Q: What does DFT-r2SCAN give for GaOF [Pmn2₁, no. 31]?
A: The magnetic moment per atom is 0.00 μB per atom.

Task: estimate the DFT-r2SCAN result for CaZn2(PO4)2 [P-1].
Answer: magnetic moment per atom 0.00 μB per atom

Task: estimate the DFT-r2SCAN result for MgFe₆Ge₆ [P6/mmm, no. 191].
Answer: magnetic moment per atom 0.00 μB per atom

Q: What does DFT-r2SCAN give for Ba2BiIrO6 [R-3]?
A: The magnetic moment per atom is 0.00 μB per atom.

Task: estimate the DFT-r2SCAN result for MgAs2O4 [P42/mbc].
Answer: magnetic moment per atom 0.00 μB per atom

Task: estimate the r2SCANh result for Aurivillius-phase Bi₂W₂O₉ [Pbcn, no. 60].
Answer: magnetic moment per atom 0.00 μB per atom

Task: estimate the DFT-r2SCAN result for Zr₃FeCo₈ [R3m, no. 160].
Answer: magnetic moment per atom 1.06 μB per atom

Task: estimate the vdW-DF-cx result for hafnium diarsenide [Pnma, no. 62].
Answer: magnetic moment per atom 0.00 μB per atom

Q: What does rev-vdW-DF2 give for BiSb₂S₃ [P-3m1, no. 164]?
A: The magnetic moment per atom is 0.00 μB per atom.

Task: estimate the r2SCAN+rVV10 result for ullmannite-type PdSbS.
Answer: magnetic moment per atom 0.00 μB per atom

Q: What does DFT-PBEsol give for Cr₅SiB₂ [I4/mcm, no. 140]?
A: The magnetic moment per atom is 0.00 μB per atom.

Q: What does DFT-r2SCAN give for Li₂SrZn₂Si₂ [C2/m, no. 12]?
A: The magnetic moment per atom is 0.00 μB per atom.

Q: What does r2SCAN+rVV10 give for La₃AlSi₂ [Cmcm, no. 63]?
A: The magnetic moment per atom is 0.00 μB per atom.

Task: estimate the DFT-HSE06 result for copper magnesium tin selenide [I-4, no. 82].
Answer: magnetic moment per atom 0.00 μB per atom

Task: estimate the DFT-r2SCAN result for ZnBe₃Te₄ [R3m, no. 160].
Answer: magnetic moment per atom 0.00 μB per atom

Task: estimate the r2SCANh result for Ba3Er4O9 [R32] (remark: 4f moments left out).
Answer: magnetic moment per atom 0.00 μB per atom

Task: estimate the r2SCAN+rVV10 result for BiNbO4 [Pbcn].
Answer: magnetic moment per atom 0.00 μB per atom

Task: estimate the DFT-HSE06 result for MgSc₂O₄ [Fd-3m, no. 227].
Answer: magnetic moment per atom 0.00 μB per atom

Q: What does r2SCAN+U give for CaLaFeMoO₆ [Pc, no. 7]?
A: The magnetic moment per atom is 0.30 μB per atom.

Task: estimate the r2SCAN+rVV10 result for Ra2CoO3 [Immm].
Answer: magnetic moment per atom 0.00 μB per atom

Task: estimate the r2SCAN+rVV10 result for La₆FeTl₂ [C2/m, no. 12].
Answer: magnetic moment per atom 0.00 μB per atom

Q: What does DFT-r2SCAN give for Ba5NbN5 [Pbcm]?
A: The magnetic moment per atom is 0.00 μB per atom.

Q: What does DFT-HSE06 give for Ho3NTe3 [P21/c] (remark: 4f moments left out)?
A: The magnetic moment per atom is 0.00 μB per atom.

Task: estimate the DFT-r2SCAN result for CuMn₂Te₄ [Fd-3m, no. 227].
Answer: magnetic moment per atom 1.02 μB per atom